Computed values

According to LDA, cubic OSZr has an E_f of -2.84 eV/atom.

At the MACE-MPA-0 (machine-learned potential) level, I2MoP2Re in No. 26 (remark: doubtful: it includes the strain energy of another functional's geometry) shows an E_f of 0.04 eV/atom.

According to SevenNet-l3i5 (machine-learned potential), HfTi3S8 in Cmmm has an E_f of -1.24 eV/atom.

At the vdW-DF-C09 level, AlB5N6 in P-62m (remark: doubtful: it includes the strain energy of another functional's geometry) shows an E_f of -1.35 eV/atom.

According to AM05, beta1-NiZn (remark: doubtful: it includes the strain energy of another functional's geometry) has an E_f of -0.27 eV/atom.

At the PBE+D3(BJ) level, 2H beta-GaSe shows an E_f of -0.56 eV/atom. In experiments on GaSe (phase not stated), the formation enthalpy is -161.2 kJ/mol.

According to LDA, KNa3Te2 in No. 115 has an E_f of -0.92 eV/atom.

At the vdW-DF-C09 level, a sheet of SSe2TeZr2 in No. 6 (1-layer) (remark: doubtful: it includes the strain energy of another functional's geometry) shows an E_f of -1.29 eV/atom.

According to SevenNet-l3i5 (machine-learned potential), AgAsFe in No. 129 (remark: doubtful: it relaxed to a cell whose proportions differ from the given one's by over 8%) has an E_f of -0.01 eV/atom.

According to PBE, CGe3Si6Sn2 in No. 8 has an E_f of 0.26 eV/atom.

According to PBE, LaMnSi2 in No. 63 has an E_f of -0.62 eV/atom.

At the LDA level, a sheet of S2V in No. 164 (1-layer) shows an E_f of -1.01 eV/atom.

At the LDA level, Al2CuTi3 in No. 10 (remark: doubtful: it includes the strain energy of another functional's geometry) shows an E_f of -0.28 eV/atom.

At the r2SCAN level, CoFe in No. 221 (remark: doubtful: it includes the strain energy of another functional's geometry) shows an E_f of -0.22 eV/atom.

At the PBEsol level, Al2AsGa2In2Sb5 in No. 6 shows an E_f of -0.11 eV/atom.

At the PET-OMat-S (machine-learned potential) level, CrMoSi2 in No. 4 shows an E_f of -0.29 eV/atom.

According to PBE, MgHg4Te5 in I-4m2 (remark: doubtful: it includes the strain energy of another functional's geometry) has an E_f of -0.33 eV/atom.

At the SevenNet-0 (machine-learned potential) level, HfN6Ta5 in No. 12 shows an E_f of -1.17 eV/atom.

According to LDA, Al4TeSSe2 in P3m1 has an E_f of -0.65 eV/atom.

According to MACE-MPA-0 (machine-learned potential), Sn2BiSb3Te8 in Pm has an E_f of -0.10 eV/atom.

According to PET-OMat-S (machine-learned potential), WC-type MoN in P-6m2 has an E_f of -0.40 eV/atom. In experiments on MoN (phase not stated), the formation enthalpy is -70 kJ/mol.

According to LDA, La3Y3Ta2O14 in Pm (remark: doubtful: it includes the strain energy of another functional's geometry) has an E_f of -3.76 eV/atom.

At the rSCAN level, Ge2P2Te in No. 164 (remark: doubtful: it includes the strain energy of another functional's geometry) shows an E_f of 0.14 eV/atom.

According to PBE, AlAs4GaIn2 in No. 8 has an E_f of -0.30 eV/atom.

According to SevenNet-0 (machine-learned potential), Nb4P4S3Se in No. 5 has an E_f of -0.83 eV/atom.

At the r2SCAN+rVV10 level, a sheet of alpha-OPb in No. 129 (1-layer) (remark: doubtful: it includes the strain energy of another functional's geometry) shows an E_f of -1.27 eV/atom.

According to PBE, MnTe2Zn in No. 164 has an E_f of -0.12 eV/atom.

According to SevenNet-l3i5+D3(BJ) (machine-learned potential), S8Sn3Zr in No. 12 has an E_f of -0.80 eV/atom.

At the PBE level, Sb2SeTe2 in Pm shows an E_f of -0.17 eV/atom.

At the MACE-MPA-0 (machine-learned potential) level, MgO3Si in No. 12 shows an E_f of -2.92 eV/atom. Experimentally, MgO3Si (enstatite, Pbca) has a formation enthalpy of -1548.9 kJ/mol (298 K).

According to LDA, Cu2ZnSnSSe3 in P1 (remark: doubtful: it includes the strain energy of another functional's geometry) has an E_f of -0.41 eV/atom.

According to PBE+D2, a sheet of SSb2SeTe in No. 160 (1-layer) (remark: doubtful: it includes the strain energy of another functional's geometry) has an E_f of -0.16 eV/atom.